DFT-PBEsol run on perovskite cell of 8 BaTiO3 units with co-substitution of 2 Ba by Ca and 2 Ti by Hf, single quasi-random supercell, zero stress (remark: not checked against measurements) finished: energy measured from the phase-separated perovskites 0.75 BaTiO3 + 0.25 CaHfO3 = 115.0 meV per formula unit